Simulation summary

ωB97X-D3(BJ) gives the gas-phase formation of SiHCl(CH3)2 and Si(CH3)4 from SiH(CH3)3 and SiCl(CH3)3 via ligand exchange a Si-C distance (reacting bond in the first reactant) of 1.87 Å, a Si-C Mayer bond order (reacting bond in the first reactant) of 1.11, a Hirshfeld charge on the Si in the first reactant of 0.36 e, a Si-Cl distance (reacting bond in the second reactant) of 2.08 Å, a Si-Cl Mayer bond order (reacting bond in the second reactant) of 1.09 and a Hirshfeld charge on the Si in the second reactant of 0.39 e.
B3LYP-D4/C-PCM gives the first transition state in the aqueous cleavage of the Si-C bond of Si(OSiH3)(OH)2-CH3 (a cluster model of a low-k organosilicate) by two HF (3 further explicit waters, etchant at 1 mol/L, its parts already together, associative path; at this point: Si-F forms and 2 H transfers) a Si-C distance (bond to the leaving group) of 1.859 Å, a magnitude of the imaginary frequency of 173 cm-1, a Si-F distance (forming bond) of 2.122 Å and an angle between the forming bond and the bond to the leaving group of 84 degrees.
B3LYP-D4/C-PCM gives the intermediate in the aqueous oxidation of the Si-C bond of Si(OSiH3)2(OH)-CH3 (a cluster model of a low-k organosilicate) by H2SO5 (3 further explicit waters, etchant at 1 mol/L, its parts already together, multistep oxidation; at this point: adduct) a Si-C distance (bond to the leaving group) of 1.853 Å.
ωB97X-D3(BJ) predicts that the transition state of the gas-phase ligand exchange Si(CH3)4 + SiH3N(CH3)2 → Si(CH3)3(N(CH3)2) + SiH3CH3 (singlet pathway) has a Si-C distance (forming bond) of 2.41 Å and a Si-C Mayer bond order (forming bond) of 0.38.
B3LYP-D4/C-PCM predicts that the third transition state in the aqueous cleavage of the Si-C bond of SiF3-CH=CH2 (a cluster model of a low-k film, as made or after a plasma) by OH⁻ (3 further explicit waters, etchant at 1 mol/L, associative path; at this point: Si-C breaks and H transfer) has a Si-C distance (bond to the leaving group) of 2.176 Å and a magnitude of the imaginary frequency of 1389 cm-1.
ωB97X-D3(BJ) gives the transition state of the gas-phase ligand exchange Ti(CH3)2Cp2 + SiH2Cl2 → Ti(CH3)Cp2Cl + SiH2ClCH3 (singlet pathway) a Si-C distance (forming bond) of 1.90 Å and a Si-C Mayer bond order (forming bond) of 0.99.